First-principles data

Ti8Al (I4/mmm), Ta substituting for Ti (next to 2 Al and 10 Ti), 1 in 24 by WC (remark: doubtful: it includes the strain energy of another functional's geometry) -> energy of substitution 0.17 eV
RhZn2Ga(0001) surface (P6_3/mmc), 11.9 Å film by HSE12s -> computed electronic band gap 0.00 eV
BaPt2Ga2 (P4/nmm) by MACE-MPA-0 (machine-learned potential) -> B0 77 GPa
Mg10LaPd2 (P-1), neutral magnesium vacancy (V_Mg) (8-fold site), 26-atom cell, from the pure elements by r2SCAN+SOC (remark: doubtful: it includes the strain energy of another functional's geometry) -> formation energy E_f 0.85 eV
VWRu (P4/nmm) by LDA+SOC -> mean density of states in a window of roughly ±0.2 eV centred on EF 0.753 states/eV per atom
chalcopyrite CuInS2 (I-42d), iron substitutional on indium (Fe_In), 1 in 8 by SOGGA11 (remark: doubtful: the moment doesn't fit the electron count, so bands are partly filled on this k-mesh) -> computed gap between the highest occupied and lowest unoccupied levels 0.000 eV
TiRuRhAl (F-43m) by HSE -> computed minimum direct band gap 0.481 eV
Ni2AgIn(10-10) surface (P-3m1), 10.2 Å film by r²SCAN -> work function 4.15 eV
MgAl2Se4 (R-3m) by rVV10 -> V/N 24.8 Å3/atom
Ag2GaAlO4 (I-4) by DFT-LDA (remark: doubtful: the gap is so narrow that the bands may be inverted) -> conduction-band effective mass 0.24 m_0
Hf3P (Cmcm), neutral hydrogen at an interstitial site (H_i), 24-atom cell by r2SCAN+SOC -> mean density of states in a window of roughly ±0.4 eV centred on EF 0.551 states/eV per atom
Sn3Ge3Si10 (Cm), neutral tin vacancy (V_Sn) (next to 1 Ge and 3 Si), 32-atom cell by r²SCAN -> average outward breathing displacement of the defect's nearest neighbours -0.145 Å, largest displacement of a host atom 0.272 Å